A Ga atom (with a share of the trapped electrons; neighbours O at 1.93, 1.94 and 1.95 Å; nearest metal Zn at 2.51 Å; 1.57 Å from the defect) at an O vacancy (charge 0; the missing O was bonded to 2 Ga and 1 Zn; nearest metals Zn at 1.6 Å, Ga at 1.6 Å, Ga at 2.7 Å, Zn at 3.7 Å and Ga at 3.7 Å) in amorphous ternary oxide containing gallium and zinc in a mole ratio of 1 to 1 was studied in r²SCAN (remark: a learned potential made the glass), where its increase in s-electron count within the atomic sphere relative to the same atom without the defect equals 0.13.
A Ga atom (with a share of the trapped electrons; neighbours O at 1.90, 1.93, 1.93 and 2.11 Å; nearest metal Zn at 2.52 Å; 1.67 Å from the defect) at an O vacancy (charge 0; the missing O was bonded to 1 In, 1 Ga and 2 Zn; nearest metals Zn at 1.5 Å, Ga at 1.7 Å, In at 1.9 Å, Zn at 2.6 Å and Zn at 3.6 Å) in amorphous multicomponent oxide with In, Ga and Zn cations in a mole ratio of 2:1:2 was studied in r²SCAN (remark: a learned potential made the glass), where its increase in s-electron count within the atomic sphere relative to the same atom without the defect equals 0.05.
Within r²SCAN, a Zn atom (with a share of the trapped electrons; neighbours O at 1.98, 2.06 and 2.10 Å; nearest metal Zn at 2.62 Å; 4.12 Å from the defect) at interstitial H (charge -1; as a hydroxyl; nearest metals Zn at 2.0 Å, In at 2.4 Å, In at 2.7 Å, In at 2.7 Å and In at 3.0 Å) in amorphous ternary oxide containing indium and zinc in a mole ratio of 1 to 1 (remark: a learned potential made the glass; metals trap two of the electrons, and in HSE06 such forms are almost never as stable as charge +1) is found to have an increase in s-electron count within the atomic sphere relative to the same atom without the defect of 0.05.
Within r²SCAN, an In atom (with a share of the trapped electrons; neighbours O at 2.12, 2.13, 2.14 and 2.34 Å; nearest metal In at 3.00 Å; 1.79 Å from the defect) at an O vacancy (charge 0; the missing O was bonded to 3 In; nearest metals In at 1.8 Å, In at 2.2 Å, In at 2.3 Å, In at 2.8 Å and Ga at 3.8 Å) in amorphous ternary oxide containing indium and gallium in a mole ratio of 3 to 1 (remark: a learned potential made the glass) is found to have an increase in s-electron count within the atomic sphere relative to the same atom without the defect of 0.10.
An In atom (with a share of the trapped electrons; neighbours O at 2.11, 2.18, 2.19 and 2.39 Å; nearest metal In at 2.72 Å; 3.56 Å from the defect) at interstitial H (charge -1; as a hydroxyl; nearest metals Ga at 2.4 Å, Zn at 2.6 Å, In at 2.8 Å, Zn at 3.3 Å and Zn at 3.4 Å) in low-density amorphous InGaZnO4 (4.75 g/cm³) was studied in r²SCAN (remark: a learned potential made the glass; metals trap two of the electrons, and in HSE06 such forms are almost never as stable as charge +1; includes a lasting rearrangement of the glass), where its increase in s-electron count within the atomic sphere relative to the same atom without the defect equals 0.14.
A Ga atom (with a share of the trapped electrons; neighbours O at 1.94, 1.97 and 1.98 Å; nearest metal Zn at 2.46 Å; 1.47 Å from the defect) at an O vacancy (charge 0; the missing O was bonded to 1 In, 1 Ga and 2 Zn; nearest metals Ga at 1.5 Å, Zn at 1.5 Å, Zn at 2.3 Å, In at 2.7 Å and Ga at 3.4 Å) in amorphous multicomponent oxide with In, Ga and Zn cations in a mole ratio of 1:3:2 was studied in r²SCAN (remark: a learned potential made the glass), where its increase in s-electron count within the atomic sphere relative to the same atom without the defect equals 0.14.
Within r²SCAN, a Zn atom (with a share of the trapped electrons; neighbours O at 1.94, 1.99 and 1.99 Å; nearest metal In at 2.53 Å; 4.38 Å from the defect) at interstitial H (charge -1; as a hydroxyl; nearest metals Zn at 2.6 Å, Zn at 2.6 Å, Ga at 2.6 Å, Ga at 2.6 Å and In at 2.9 Å) in amorphous In-Ga-Zn oxide (In:Ga:Zn = 1:1:2) (remark: a learned potential made the glass; metals trap two of the electrons, and in HSE06 such forms are almost never as stable as charge +1; includes a lasting rearrangement of the glass) is found to have an increase in s-electron count within the atomic sphere relative to the same atom without the defect of 0.05.
An In atom (with a share of the trapped electrons; neighbours O at 2.08, 2.16 and 2.19 Å; H at 2.24 Å; nearest metal Zn at 2.56 Å; 1.97 Å from the defect) at an O vacancy holding one H (charge -1; as H on metal; the missing O was bonded to 2 In and 2 Zn; nearest metals Zn at 1.8 Å, In at 2.0 Å, Zn at 2.3 Å, In at 2.7 Å and In at 3.7 Å) in amorphous In-Ga-Zn oxide (In:Ga:Zn = 5:1:6) was studied in r²SCAN (remark: a learned potential made the glass; it may ionize in a larger cell; metals trap two of the electrons, and in HSE06 such forms are almost never as stable as charge +1), where its increase in s-electron count within the atomic sphere relative to the same atom without the defect equals 0.12.